Simulation summary

Within r2SCAN, harmonic, Ga3Mn5 (Cmmm) is found to have a top of the phonon spectrum by r2SCAN of 260 cm⁻¹, a lowest phonon among the waves that double the cell (negative if imaginary) by r2SCAN of 62 cm⁻¹, a ratio of the lowest phonon gap's upper edge to its lower (1 if there is no gap) by r2SCAN of 1 and a harmonic heat capacity per volume at 298 K by r2SCAN of 2.753 MJ/(m³·K).
Pd10Mg5Si16 (F-43m) was studied in r2SCAN, Reuss's bound at 300 K, where its Reuss bulk modulus at 300 K by r2SCAN equals 118.5 GPa.
L12 MnZn3 (Pm-3m) was studied in r²SCAN, where its energy of formation equals -0.10 eV per atom.
Within r²SCAN, LiNbO2 (P63/mmc) is found to have a lattice thermal conductivity in its best direction at 300 K by the Boltzmann equation in r2SCAN of 27.52 W/(m K).